Computed values

formula, space group, method, result
KScIn2I5Cl, P1, PBEsol, enthalpy of formation -1.20 eV per atom
Ta2Mo5, I4/mmm, HSE06, calculated band-gap energy 0.00 eV